Computed values

With r2SCAN ΔSCF on r2SCAN+rVV10 geometries, we obtain for a Cl atom (bonded to 3 Pt of the surface) of reacted HCl (split into Cl (on Pt) and H (on Pt)) on bare Pt(111) surface (coverage 0.94 per nm²) (remark: other products may be lower) a core-level Cl 2p3/2 binding energy (from the Fermi level, calibrated to one measured line) of 198.45 eV. With r2SCAN+rVV10, we obtain for the reaction N(surface) + H2O(g) + 1/2 H2(g) → O(surface) + NH3(g) on initially bare NbN (100) (2.6 nm⁻² N → O) (0.78 nm² cell) (remark: not checked against measurements; a rebuilt layer, which a real surface needn't reach) a mean reaction energy (from zero up to this coverage) of -0.36 eV and a mean reaction energy (from 1.3 per nm² up to this coverage) of -0.44 eV. With r2SCAN+rVV10//rev-vdW-DF2, we obtain for the reaction HI* → H* + I* on Mo(110) precovered with 2.3 acac per nm² (1.75 nm² cell, acac: acetylacetonate) (remark: the same calculation in rev-vdW-DF2 missed its lab check on clean surfaces' barriers; the layer rearranges into a higher form than its reference, and a lower one may exist; the layer has a lower arrangement that the search missed; the saddle is mainly another motion than the bond's breaking) a reverse activation barrier from the separately adsorbed products of 3.39 eV. Calculations on a pair made of a Zn substitutional on In and a Zr substitutional on In in cubic In₂O₃ (charge +1, spin 1/2, on the In site with 6 O at a mean 2.19 Å and the In site with 6 O at a mean 2.19 Å, about C1 symmetry) with HSE06 hybrid DFT yield a net spin on all the In atoms of -0.02 electrons, a net spin on all the O atoms of 1.02 electrons, a net spin on all the Zn atoms of 0.00 electrons and a net spin on all the Zr atoms of 0.00 electrons. Calculations on interstitial Mo in stibnite Sb2S3 (space group Pnma) with DD-RSH-CAM (remark: this charge state isn't settled) yield a distance from the Mo atom to its nearest neighbour, S (charge +6) of 2.14 Å, a distance from the Mo atom to its nearest neighbour, S (charge +5) of 2.16 Å, a distance from the Mo atom to its nearest neighbour, S (charge +3) of 2.45 Å, a distance from the Mo atom to its nearest neighbour, S (charge -2) of 2.43 Å and a distance from the Mo atom to its nearest neighbour, S (charge -3) of 2.46 Å. Calculations on one impact of a neutral 25 eV Kr atom on initially bare Si(100), with buckled dimers (p(2×2)), after adding 13.5 F per nm² (incident along the normal, aimed at a point 0.1 Å from the highest Si atom, on a line that passes 1.30 Å from F 0.8 Å above the top and 1.50 Å from F 0.6 Å above the top, slab at 0 K, at the moment of the greatest force on the projectile) with r2SCAN meta-GGA (remark: not checked against measurements; one trajectory, not a mean) yield a potential energy (relative to the slab at rest and the projectile far away) of 10.26 eV. Calculations on an α-In₂Se₃-type Al₂SSe₂ monolayer ordered S-Al-Se-Al-Se upward (the polar form is the one with its fourfold metal below, in the reversed form with its fourfold metal above, on the polar form's lattice) with DFT-LDA (remark: not checked against measurements) yield an energy relative to the polar form of 54.00 meV per 5-atom cell and an electrostatic potential step (vacuum above minus below) of 1.989 V. With PBEsol at r2SCAN's lattice, we obtain for a pair made of an O monovacancy and the H interstitial in α-SnO (space group P4/nmm, #129) (charge +1, Cs but nearly D2d symmetry) (remark: the H fills the vacancy) a mean distance from H to 3 Sn neighbours (for the defect's H, 72-site cell, one k-point) of 2.318 Å.